Calculated properties

SnSSe/ZrS₂ van der Waals bilayer sliding from AbC AbC to AbC BcA stacking, upper SnSSe layer with Se facing ZrS₂, S facing vacuum and Sn in between, atomic planes listed from the bottom, A/B/C for anions, layers strained to share one in-plane unit cell
functional: HSE06-D3(BJ) on r2SCAN+rVV10 geometries
remark: not checked against measurements
change in the electrostatic potential rise from the vacuum below to the vacuum above: -35.1 mV
switchable vertical polarization in 2D (half the absolute difference in areal dipole density between the two states): 0.156 pC/m